- CuCdZnTe3 in P-3m1: DFT (PBEsol) magnetic moment per atom 0.00 μ_B/atom
- Ge<sub>12</sub>Si<sub>11</sub> in #223: hybrid DFT (HSE06) computed minimum direct band gap 2.20 eV, computed band gap with SOC 2.16 eV
- As<sub>2</sub>CsRu<sub>8</sub>Si<sub>6</sub> in #123: DFT (r2SCAN) volume 15.9 Å3/atom
- (111)-oriented NiPd<sub>2</sub>Ta surface in #139, non-spin-polarized: DFT (r2SCAN) vacuum work function 4.51 eV